DFT results

At the HISS level, W on the Hf site in o-hafnium(IV) oxide (Pca2<sub>1</sub>) (μ<sub>tot</sub>(q = -4) = 0 μB, μ<sub>tot</sub>(q = -5) = 1 μB) (remark: one charge is never the lowest (negative U); an unsure charge correction; such values missed their lab check) shows a Franck–Condon shift d<sub>FC</sub> in charge state -4, from the geometry of charge state -5 of 1.08 eV, a Huang–Rhys factor S for relaxation in charge state -4 from the geometry of charge state -5 of 35, an effective phonon energy at charge -4, -4/-5 configuration coordinate of 25 meV, a Franck–Condon shift d<sub>FC</sub> in charge state -5, from the geometry of charge state -4 of 0.96 eV, a Huang–Rhys factor S for relaxation in charge state -5 from the geometry of charge state -4 of 31 and an effective phonon energy at charge -5, -4/-5 configuration coordinate of 25 meV.

At the r2SCAN meta-GGA level, Mn on the Al site in α-aluminum(III) oxide (R-3c) (μ<sub>tot</sub>(q = +1) = 3 μB, μ<sub>tot</sub>(q = 0) = 4 μB) (remark: a lower electronic state was found; such values missed their lab check) shows a Franck–Condon shift d<sub>FC</sub> in charge state +1, from the geometry of charge state 0 of 1.30 eV, a Huang–Rhys factor S for relaxation in charge state +1 from the geometry of charge state 0 of 17, an effective phonon energy at charge +1, +1/0 configuration coordinate of 66 meV, a Franck–Condon shift d<sub>FC</sub> in charge state 0, from the geometry of charge state +1 of 1.44 eV, a Huang–Rhys factor S for relaxation in charge state 0 from the geometry of charge state +1 of 20 and an effective phonon energy at charge 0, +1/0 configuration coordinate of 66 meV.